crystal	space group	case	functional	remark	calculated bandgap energy [eV]
WTi2O6	#5	-	HSE06 hybrid DFT	doubtful	0.45
L12 VPd3	-	+0.75% [111] uniaxial strain	DFT (PBEsol)	not the ground state	0.00
PbMg5Se6	#12	-	HSE06 hybrid DFT	-	2.30
CrSbF6	#148	same cell size and shape as MoSbF6	r2SCAN meta-GGA	-	2.76